{"compound": "TaCoRh2", "space_group": "P4/mmm", "method": "GGA-PBEsol", "lowest optical phonon at the zone centre (negative if imaginary) [cm⁻¹]": 132.8}
{"compound": "CaLu2SnO6", "space_group": "R3", "method": "SevenNet-0 (machine-learned potential)", "volume [Å³ per atom]": 14}
{"compound": "YAgTe2", "space_group": "C2/m", "method": "rSCAN", "calculated band gap [eV]": 0.9}
{"compound": "Sr2Ca2Mg2As3P", "space_group": "Cm", "method": "HSE", "hole mass (harmonic mean over directions) [m_e]": 0.351, "highest zone-centre vibration of the computed cell [cm⁻¹]": 305.0, "energy of mixing from SrCaMgP2 and SrCaMgAs2 in the Cmc21 structure [meV/atom]": 2.640}
{"compound": "SnFe3Ge2", "space_group": "P6/mmm", "system": "-0.5% uniaxial strain along [11-20]", "method": "rev-vdW-DF2", "net moment [μB per atom]": 0.7}
{"compound": "Hf2CAs", "space_group": "P63/mmc", "method": "SevenNet-l3i5 (machine-learned potential)", "remark": "without LO-TO splitting", "top optical phonon [cm⁻¹]": 542}
{"compound": "PbSi2Ge3", "space_group": "Imm2", "method": "v2-sregTM", "calculated band gap [eV]": 0.0}
{"compound": "CsRbCdZn2O4", "space_group": "Cm", "method": "GGA-PBEsol", "mean electron mass [electron masses]": 0.31}